Computed values

compound, space group, functional, density [g/cm3], energy above the lowest-energy combination of other phases [meV per atom], atomization energy per atom [eV per atom]
AgHg2AlSe4, I-42m, r²SCAN+rVV10, 6.66, 17, 2.87